According to PET-MAD-S 1.6 (machine-learned potential), a neutral calcium-site vacancy (10-fold site) in SrCa3Rh in P-1 (30-atom host supercell, chemical potentials taken from the elemental phases) has a formation energy of 1.5 eV.
According to hybrid DFT (HSE06), neutral copper at an interstitial site in Mg3ZnO4 in Imm2 (32-atom host supercell, chemical potentials taken from the elemental phases) (remark: doubtful: it includes the strain energy of another functional's geometry) has a formation energy of 5.6 eV.
At the PET-OMAD-S (machine-learned potential) level, a neutral cadmium-site vacancy in Pb2CdS3 in Immm (30-atom host supercell, chemical potentials taken from the elemental phases) shows a formation energy of 1.8 eV.
According to BEEF-vdW, a neutral manganese-site vacancy in MnRhAsO in P4/nmm (32-atom host supercell, chemical potentials taken from the elemental phases) (remark: doubtful: it includes the strain energy of another functional's geometry) has a formation energy of 0.2 eV.